We ran PBEsol on HSE06 geometries on a vacancy of Si next to interstitial O in diamond cubic Si (Fd-3m) (charge -1, spin 1/2, about C2v symmetry, nucleus: Si with 4 Si at 2.35 to 2.36 Å, 3.94 Å from the atom with the most spin, mean of 4 alike) (remark: the isotropic part lacks core polarization) and found that its isotropic hyperfine constant a(²⁹Si) is -13.6 MHz and its ²⁹Si anisotropic hyperfine parameter b (with A∥ = a + 2b) is -1.82 MHz.